| crystal | space group | theory | unscreened free-carrier plasma energy ħω_p [eV] | lowest principal unscreened plasma frequency [eV] | lowest plasmon excitation energy [eV] | opaque-surface solar absorptance α_sol [%] | fraction of daylight transmitted by a 10-nm-thick film [%] | width of the photon-energy range with hyperbolic dispersion [eV] |
|---|---|---|---|---|---|---|---|---|
| ScTaPt₄ | C2/m, No. 12 | DFT-r2SCAN | 4.78 | 3.37 | 12.08 | 45 | 26 | 0.00 |